* hydroxylated monoclinic HfO2(-111), with 2.3 terminal OH and 2.3 bridging OH per nm², (cyclopentadienyl)tris(dimethylamido)hafnium adsorbed, 1.31 nm² cell: r²SCAN+rVV10 dipole moment change per cell upon adsorption (positive end outward = positive) 0.73 e Å, zero-point vibrational energy correction to E_ads 0.16 eV, ΔS_ads (harmonic, 250 °C, 1 bar) -271 J/(mol K)
* methylated amorphous SiO2 with 2.8 × 10¹⁴ Si-CH3/cm² and 1.4 × 10¹⁴ OH/cm² (SiOCH model), Si(NCO)4 adsorbed, cell footprint 1.45 nm²: r²SCAN+rVV10 (remark: one patch of a glass that a learned potential made; the slab may have a lower form) dipole moment change per cell upon adsorption (positive end outward = positive) -0.04 e Å, zero-point vibrational energy correction to E_ads 0.05 eV, ΔS_ads (harmonic, 250 °C, 1 bar) -220 J/(mol K)